formula; symmetry; system; functional; remark; result
Cd4SSe2Te; Pm; +0.75% uniaxial strain along [010]; PBE; doubtful: the gap is so narrow that the bands may be inverted; electron effective mass 0.06 m_0
CoNi7Al8; Pmmm; -0.5% biaxial strain in the (001) plane; PBEsol; -; total magnetic moment per atom 0.03 μB/atom